According to r²SCAN, F hopping between interstitial positions in zirconium silicide (ZrSi<sub>2</sub>) in Cmcm (at the highest saddle for diffusion within the (010) plane, F next to 2 Si and 1 Zr) has a lower F vibrational frequency ħω normal to the jump path in a rigid host lattice of 26 meV and an upper local-mode energy ħω_⊥ of fluorine transverse to the path (frozen host) of 52 meV.